DFT results

We ran r2SCAN-L on CoAu3Ni3 in Imm2 and found that its electronic DOS in a window of about ±0.2 eV centered on the Fermi energy is 1.035 states/eV per atom, its spin polarisation in the vicinity of the Fermi level is -59.53 % and its maximum local spin moment is 1.825 μ_B.